Calculated properties

According to r2SCAN+U, CaCo6O12 (space group P-1) (temperature: 300) has a share of the heat-carrying phonons' scattering that is by four-phonon collisions at 300 K by the Boltzmann equation in r2SCAN+U of 4.5 % and a free path beyond which half of the heat is carried at 300 K by the Boltzmann equation in r2SCAN+U of 43.5 nm.
According to r2SCAN+U, Ni$_7$O$_{10}$ (space group P2/m, monoclinic) (temperature: 300) has a share of the heat-carrying phonons' scattering that is by four-phonon collisions at 300 K by the Boltzmann equation in r2SCAN+U of 3.0 % and a free path beyond which half of the heat is carried at 300 K by the Boltzmann equation in r2SCAN+U of 41.4 nm.
According to r2SCAN+U, Cu5(AsO4)3 (space group C2/c) (temperature: 300) has a share of the heat-carrying phonons' scattering that is by four-phonon collisions at 300 K by the Boltzmann equation in r2SCAN+U of 18.4 % and a free path beyond which half of the heat is carried at 300 K by the Boltzmann equation in r2SCAN+U of 13.5 nm.
According to r2SCAN+U, CrB$_4$O$_6$N (space group P6$_3$mc, hexagonal) (temperature: 300, grain: 20) has a share of the heat-carrying phonons' scattering that is by four-phonon collisions at 300 K by the Boltzmann equation in r2SCAN+U of 2.4 % and a free path beyond which half of the heat is carried at 300 K by the Boltzmann equation in r2SCAN+U of 269.1 nm.
At the r2SCAN+U level, V$_2$TiCr$_2$O$_{10}$ (space group P2$_1$/c, monoclinic) (temperature: 300) shows a share of the heat-carrying phonons' scattering that is by four-phonon collisions at 300 K by the Boltzmann equation in r2SCAN+U of 2.6 % and a free path beyond which half of the heat is carried at 300 K by the Boltzmann equation in r2SCAN+U of 70.2 nm.
According to r2SCAN+U, Cu$_2$Ac$_2$O$_5$ (space group Pbam, orthorhombic) (temperature: 300) has a share of the heat-carrying phonons' scattering that is by four-phonon collisions at 300 K by the Boltzmann equation in r2SCAN+U of 8.5 % and a free path beyond which half of the heat is carried at 300 K by the Boltzmann equation in r2SCAN+U of 17.8 nm.
At the r2SCAN+U level, MgMnAl2O6 (space group R3) (temperature: 300) shows a share of the heat-carrying phonons' scattering that is by four-phonon collisions at 300 K by the Boltzmann equation in r2SCAN+U of 2.0 % and a free path beyond which half of the heat is carried at 300 K by the Boltzmann equation in r2SCAN+U of 61.1 nm.
At the r2SCAN+U level, OsCuRb$_2$O$_6$ (space group I4/mmm, tetragonal) (temperature: 300) shows a share of the heat-carrying phonons' scattering that is by four-phonon collisions at 300 K by the Boltzmann equation in r2SCAN+U of 13.4 % and a free path beyond which half of the heat is carried at 300 K by the Boltzmann equation in r2SCAN+U of 10.6 nm.